{"formula": "Cs3CdVSe5", "sg": "C2/m, no. 12", "xc": "r2SCAN", "enthalpy of formation [eV per atom]": -1.1}
{"formula": "SrCrCoPdP3", "sg": "P4mm, no. 99", "xc": "r2SCAN", "enthalpy of formation [eV per atom]": -0.5}
{"formula": "GeTaS4", "sg": "Imm2, no. 44", "xc": "r²SCAN+rVV10", "enthalpy of formation [eV per atom]": -0.8}
{"formula": "Ta4Mn7Si", "sg": "P-3m1, no. 164", "xc": "r2SCAN", "enthalpy of formation [eV per atom]": -0.2}
{"formula": "LaYCrO6", "sg": "P-1, no. 2", "xc": "r2SCAN", "enthalpy of formation [eV per atom]": -3.0}
{"formula": "Mg3O2(TeO3)", "sg": "P-1, no. 2", "xc": "r²SCAN+rVV10", "enthalpy of formation [eV per atom]": -2.3}
{"formula": "CuMgFeO4", "sg": "Imma, no. 74", "xc": "r²SCAN+U", "enthalpy of formation [eV per atom]": -1.7}
{"formula": "Zr2W3B3", "sg": "P21/m", "xc": "r2SCAN", "enthalpy of formation [eV per atom]": -0.5}
{"formula": "NdTiTe3", "sg": "Pnma", "xc": "HSE06+D3", "enthalpy of formation [eV per atom]": -1.3}
{"formula": "SrVO3", "sg": "R-3m, no. 166", "xc": "r2SCAN", "enthalpy of formation [eV per atom]": -3.0}
{"formula": "HoNiPb5", "sg": "I4/mcm, no. 140", "xc": "r2SCAN", "enthalpy of formation [eV per atom]": -0.1}
{"formula": "CaMgAg2Bi2", "sg": "P21/m, no. 11", "xc": "r²SCAN+rVV10", "enthalpy of formation [eV per atom]": -0.4}
{"formula": "NaReSiO6", "sg": "P-1, no. 2", "xc": "r2SCAN", "enthalpy of formation [eV per atom]": -2.3}
{"formula": "NiGa2Sb3", "sg": "P3m1", "xc": "r²SCAN+rVV10", "enthalpy of formation [eV per atom]": -0.2}
{"formula": "HoCCl6", "sg": "C2/m, no. 12", "xc": "r²SCAN+rVV10", "enthalpy of formation [eV per atom]": -1.5}
{"formula": "Au5SbS4", "sg": "P21/c, no. 14", "xc": "r²SCAN+rVV10", "enthalpy of formation [eV per atom]": -0.1}